With rev-vdW-DF2, we obtain for the band of the O-H stretch of hydrogen-bonded OH bonded to Si (mixed with the O-H stretch of hydrogen-bonded OH bonded to Ge; the lower in wavenumber of 2 such; one mode per cell) at the reacting site before the step Ge-O-H* + Hf(NMe2)4 → Ge-O-Hf(NMe2)3* + HNMe2 (earlier: GeCl4 binds at O-H and loses Cl as HCl, then H2O replaces the grafted group's Cl with OH, releasing HCl (three times)) on α-cristobalite SiO2(101) with 4.9 single silanols per nm² (1.6 nm² cell) an avg. bond length (stretching bonds) of 0.993 Å.